First-principles data

According to r²SCAN+rVV10, the reaction Hf* + F* + CH3OH(g) → Hf(OCH3)* + HF(g) at a top Hf atom (originally bonded to 6 F) on HfF4(-111) (1.78 nm² cell) (remark: not checked against measurements) has a reaction energy of ligand uptake of 0.06 eV.
At the ωB97X-D3(BJ) level, the product complex for the gas-phase ligand-exchange reaction SiCl3CH3 + Al(CH3)3 → SiCl2(CH3)2 + Al(CH3)2Cl (singlet) shows an Al-Cl bond distance (bond that forms during the reaction) of 2.15 Å and a Mayer bond order for the aluminum–chlorine bond established in the course of the reaction of 1.00.
At the binary-encounter-Bethe (BEB) theory on G0W0 levels//ωB97X-D3(BJ) level, gaseous Ir(OAc)3 (name: tris(acetato)iridium) (remark: not checked against measurements) shows a Maxwellian-averaged ionization rate coefficient at an electron temperature of 2 eV of 8.2e-16 m³/s, a Maxwellian-averaged ionization rate coefficient at an electron temperature of 3 eV of 6e-15 m³/s, a Maxwellian-averaged ionization rate coefficient at an electron temperature of 5 eV of 3.8e-14 m³/s and a Maxwellian-averaged ionization rate coefficient at an electron temperature of 10 eV of 2e-13 m³/s.
At the r²SCAN level, C on Si's site next to Sc on Si's site in 4H-SiC [P63mc] (4H polytype, charge -1, C1 symmetry, atom: the defect's C, with 4 C as neighbours) shows an Einstein frequency along the stiffest axis (all other atoms fixed) of 747 cm-1, an Einstein-oscillator wavenumber ν̃_E for one atom vibrating along its second-stiffest axis in an otherwise rigid lattice of 672 cm-1 and a single-atom vibrational frequency in the softest direction with all other atoms frozen of 664 cm-1.
According to HISS, interstitial molecular N2 in amorphous InGaZnO4 quenched at 3 K/ps (mean over sites beside voids) (remark: a learned potential made the glass; not checked against measurements; a lower hop is often missed; one hop doesn't show how mobile it is) has a barrier height of the easiest single hop of N2 to a new site, charge state 0 of 1.76 eV.
At the HISS level, a vacancy on the Ga sublattice adjacent to a Mg atom occupying a Ga lattice site (V(Ga)–Mg(Ga)) in wurtzite gallium(III) nitride (net spin 2 μB at charge +2 and 1 μB at charge +1) (remark: the same atoms are lower as another defect; from an extrapolated curve; such barriers missed their lab check, and real ones can be far lower) shows a classical barrier to electron trapping by the defect in charge state +2, from configuration-coordinate curves of 1.73 eV.
At the r²SCAN + Boltzmann transport level, fluorite PtAl2(110) with 8.1 O atoms per nm², deposited at random and annealed (mean of 2 samples, 148 Å² surface cell) (remark: this method missed its lab check on pure metals) shows a fraction of drift momentum lost in surface scattering, 1 - p (0 if specular) of 0.852, a Δρ·d per surface, thick-film limit, averaged over current directions of 12.38 μΩ cm nm, a surface-scattering contribution to the resistivity–thickness product per surface, thick-film limit, current along [1-10] of 11.36 μΩ cm nm and a surface-scattering contribution to the resistivity–thickness product per surface, thick-film limit, current along [001] of 13.41 μΩ cm nm.
At the r²SCAN ΔSCF on r²SCAN+rVV10 geometries level, a Cl atom (bonded to 3 Co of the surface) of reacted WOCl4 (split into Cl3OW (on Co) and Cl (on Co)) on clean Co(0001) (coverage 1.19 per nm²) (remark: its lab check passed, but had no case like this; other products may be lower) shows a BE(Cl 2p3/2) relative to the Fermi edge with single-line experimental calibration of 198.58 eV.
At the r²SCAN level, Ga on Al's site next to N on O's site in α-Al2O3 [R-3c] (charge +3) shows a Bader partial charge q on one oxygen atom lying 2.5 Å from the defect center of -1.54 e, a Bader charge on a single O atom at 2.8 Å from the defect centre, the lower of 2 distinct values there of -1.67 e, a Bader charge of one O atom 2.8 Å from the defect center (higher value of the 2 types at that distance) of -1.10 e, a Bader partial charge q on one oxygen atom lying 2.9 Å from the defect center of -1.68 e, a Bader partial charge q on one oxygen atom lying 3.3 Å from the defect center of -1.67 e and a Bader partial charge q on one oxygen atom lying 3.5 Å from the defect center of -1.55 e.
At the ωB97M-V/SMD//B3LYP-D4 level, the reaction of the H2PO4⁻ anion with Si(CH3)(NH2)2–NHSiH3 (model compound for SiCN) that cleaves the Si–N linkage in water (3 further explicit waters, etchant at 1 mol/L, associative path) (remark: this method missed its lab check) shows a relative free energy of the product complex (PC) at 25 °C, with the sum of the isolated reactants set to zero of -56.4 kJ mol⁻¹.
According to RPBE//rev-vdW-DF2, HfF3 adsorbed on Si-terminated HfSi(210) (axes b < c < a) (remark: the same calculation in rev-vdW-DF2 missed its lab check on binding energies) has a ΔG of adsorption at 200 °C and a pressure of 10 Pa, harmonic adsorbate model of -0.98 eV, a ΔG of adsorption at 300 °C and a pressure of 10 Pa, harmonic adsorbate model of -0.71 eV and a ΔG of adsorption at 400 °C and a pressure of 10 Pa, harmonic adsorbate model of -0.43 eV.
At the HSE06 on r²SCAN geometries level, a Zn atom (bonded to 5 O; to 4 O without the defect; 2.44 Å from the defect) at interstitial H (charge -1; as a hydroxyl; nearest metals Zn at 2.4 Å, Ga at 2.6 Å, In at 2.7 Å, In at 2.8 Å and Ga at 3.0 Å) in amorphous In-Ga-Zn-O (In:Ga:Zn = 2:3:1) (remark: such values missed their lab check; a learned potential made the glass; it may ionize in a larger cell; metals trap two of the electrons, and in HSE06 such forms are almost never as stable as charge +1) shows a nuclear quadrupole coupling constant C_Q of ⁶⁷Zn of -27.7 MHz.
At the harmonic transition-state theory on optB88-vdW//rev-vdW-DF2 level, the reaction Rh(acac)(CO)2* → Rh(CO)2* + acac* on Rh(211) precovered with 1.7 acac per nm² (1.78 nm² cell, acac: acetylacetonate) (remark: the same calculation in rev-vdW-DF2 missed its lab check on clean surfaces' barriers; any barrier to entering the layer is left out; may be too fast, as any rise to the separated fragments isn't counted) shows a log10 of the reactive sticking probability at 300 °C, assuming no blocking by the layer of 0.0.
According to r²SCAN, an extra Au atom in amorphous W50Si20N30 (relaxed from the largest voids, mean over sites) (remark: not checked against measurements; a learned potential made the glass; an estimate, as the glass settled further at some sites) has a solution energy with respect to elemental bulk Au of 1.22 eV.
At the HSE06 ΔSCF on r²SCAN+rVV10 geometries level, a C atom (bonded to F and 2 C; one of 2 alike) of intact adsorbed hexafluorobutadiene on pristine GaAs(110) (coverage 0.74 per nm²) (remark: not checked against measurements; less sure, as electrons probably drifted into a level that the hole pulls down) shows a core-level C 1s binding-energy shift relative to C bonded to 2 C and F in gaseous C4F6 of -2.35 eV.
At the HSE06 ΔSCF on r²SCAN+rVV10 geometries level, a Cl atom (bonded to 2 Ga of the surface) of reacted MoO2Cl2 (split into ClMoO2 (on Ga and O) and Cl (on Ga)) on bare β-Ga2O3(010) (coverage 0.73 per nm²) (remark: its lab check passed, but had no case like this; the surface is metastable, as it has a lower form; other products may be lower) shows a Cl 2p3/2 core ionization energy (relative to the vacuum level of the surface with no adsorbate, calibrated using one experimental peak) of 205.33 eV.
According to RPBE//rev-vdW-DF2, the reaction MoH2Cp2* + O* → MoH2(cyclo[CCHCHCHCH])(Cp)* + OH* on Mo(110) (remark: an adsorbate's ring lies on the surface, and has nearly left its metal) has an activation barrier with respect to the separately adsorbed reactants of 1.58 eV.
At the LAK on r²SCAN geometries level, an O atom (bonded to 1 In and 3 Zn; 3.82 Å from the defect) at interstitial H (charge -1; as H on metal; nearest metals Zn at 1.8 Å, In at 2.0 Å, Zn at 2.8 Å, Zn at 3.0 Å and In at 3.0 Å) in a-InZnO (In:Zn = 1:2) (remark: such values missed their lab check; a learned potential made the glass; usually not the lowest form at this charge) shows a C_Q (e²qQ/h) of ¹⁷O of 2.78 MHz.
According to ωB97M-V//ωB97X-D3(BJ), the gas-phase dissociative ionization e⁻ + VH(NHMe)3 → V(NHMe)3 + H⁺ + 2 e⁻ (remark: not checked against measurements; unsure, as CCSD(T) disagrees) has a 0 K thermochemical limit for the reaction of 15.82 eV.
According to r²SCAN, an O atom (bonded to 3 Zn; 3.12 Å from the defect) at interstitial H (charge -1; as a hydroxyl; nearest metals In at 2.5 Å, Zn at 2.5 Å, Zn at 2.6 Å, Zn at 2.6 Å and Zn at 2.7 Å) in a-InZnO (In:Zn = 1:3) (remark: such values missed their lab check; a learned potential made the glass; it may ionize in a larger cell; metals trap two of the electrons, and in HSE06 such forms are almost never as stable as charge +1; includes a lasting rearrangement of the glass) has a C_Q (e²qQ/h) of ¹⁷O of 3.58 MHz and an EFG asymmetry parameter η of 0.49.
At the HSE06 on r²SCAN geometries level, an excess Ga atom in non-crystalline La2Si2O7 (Fermi level at mid-gap) (remark: not checked against measurements; a learned potential made the glass) shows a charge state with the lowest formation energy of 3 e.
At the ωB97M-V/SMD//B3LYP-D4 level, the aqueous cleavage of the Ta-O bond of TaO(OH)2-OTaO(OH)2 (a cluster model of Ta2O5) by OH⁻ (6 further explicit waters, etchant at 1 mol/L, hydrolysis) (remark: this method missed its lab check; the metal has fewer neighbors than in many solids, so may react far more easily than its film; the metal may hold too few waters; ωB97M-V's barriers on metals are below measured ones; forms with a further bridge, which can be much lower, were left out) shows a Gibbs energy of activation at 25 °C taken as the largest increase from the reactants or any preceding minimum of 58.5 kJ mol⁻¹ and a lg(k/s⁻¹) per bond from Eyring theory at 25 °C and c(etchant) = 1 mol/L of 2.5.
At the r²SCAN+rVV10 level, a coherent periodic TiO2/ZrO2 multilayer in the anatase structure with (100)-oriented layers (2 and 2 cation planes in turn, stress-free, space group P2/c, the ideal anatase cell's axes) (remark: not checked against measurements) shows a lattice parameter a of 3.858 Å, a lattice parameter b of 3.938 Å, a lattice constant c of 10.183 Å, a V/f.u. of 38.67 Å^3 and a maximum angular distortion of the unit cell from 90° of 0.8 °.
According to LAK on r²SCAN geometries, a Ga atom (neighbours O at 1.81, 1.87 and 1.91 Å; nearest metal Zn at 3.00 Å; 1.74 Å from the defect) with the most spin in its sphere at an O vacancy (charge +1; the missing O was bonded to 2 Ga and 1 Zn; nearest metals Ga at 1.7 Å, Ga at 1.8 Å, Zn at 2.1 Å, Zn at 3.1 Å and Ga at 3.3 Å) in a-GaZnO (Ga:Zn = 2:1) (remark: not checked against measurements; a learned potential made the glass; the isotropic part lacks core polarization; this form is never the stable one in HSE06) has a Fermi contact term of the ⁶⁹Ga nucleus of 1685 MHz, a smallest-magnitude principal value of the ⁶⁹Ga hyperfine tensor of 1623 MHz, a principal ⁶⁹Ga hyperfine coupling constant of intermediate magnitude of 1624 MHz and a largest-magnitude principal value of the ⁶⁹Ga hyperfine tensor of 1809 MHz.